Simulation summary

Formula & System & Theory & Hirshfeld atomic charge of platinum in product 1 [e] & Length of the newly formed F–H bond in the second product [Å] & BO_Mayer(F–H) of the new bond in product 2 & q(F) (Hirshfeld, second product) [e] \\
\hline
gas-phase abstraction Pt(CH3)2(cod) + F → Pt(cyclo[CH2CH2CHCHCH2CHCHCH])(CH3)2 + HF & cod: 1,5-cyclooctadiene & ωB97X-D3(BJ) & 0.35 & 0.93 & 0.97 & -0.22 \\